Calculated properties

rhombohedral Ba$_2$SrH$_3$O$_3$Br$_3$ (R3) / MACE-MPA-0 (machine-learned potential) / volume 22.2 Å³/atom